| Compound | Space group | Case | Theory | Result |
|---|---|---|---|---|
| Rb$_{2}$NbBr$_{2}$I$_{4}$ | C2/m | - | vdW-DF3-opt1 | D(E) averaged from about 0.2 eV below to about 0.2 eV above E$_{F}$ 1.093 states/eV per atom |
| Ag3Zn | Pm-3m | on the lattice of Ag3Hg | DFT-PBEsol | D(E) averaged from about 0.2 eV below to about 0.2 eV above E$_{F}$ 0.287 states/eV per atom; Fermi velocity averaged over the Fermi surface 11.52 10⁵ m/s |
| B$_{4}$NP$_{2}$Sb | Pmm2 | - | DFT-r2SCAN | D(E) averaged from about 0.2 eV below to about 0.2 eV above E$_{F}$ 0.040 states/eV per atom |
| YSc$_{2}$InC | P4/mmm | - | WC | D(E) averaged from about 0.2 eV below to about 0.2 eV above E$_{F}$ 0.211 states/eV per atom |
| TiRh$_{4}$In$_{3}$ | I4/mmm | - | DFT-r2SCAN | D(E) averaged from about 0.2 eV below to about 0.2 eV above E$_{F}$ 0.427 states/eV per atom |
| TaNi$_{7}$ | Fm$\bar{3}$m | - | optB86b-vdW | D(E) averaged from about 0.2 eV below to about 0.2 eV above E$_{F}$ 1.311 states/eV per atom; DOS spin polarization near E$_{F}$ -22.24 %; largest on-site spin moment 0.288 Bohr magnetons |
| HfTaVN$_{3}$ | P3m1 | on the lattice of HfTaNbN3 | DFT-PBEsol | D(E) averaged from about 0.2 eV below to about 0.2 eV above E$_{F}$ 0.613 states/eV per atom |
| VGa$_{2}$ | P6$_{2}$22 | - | DFT-PBEsol | D(E) averaged from about 0.2 eV below to about 0.2 eV above E$_{F}$ 0.864 states/eV per atom |